First-principles data

With LDA, we obtain for Ni₅SiBi (space group Cmcm) a bulk modulus of 93 GPa.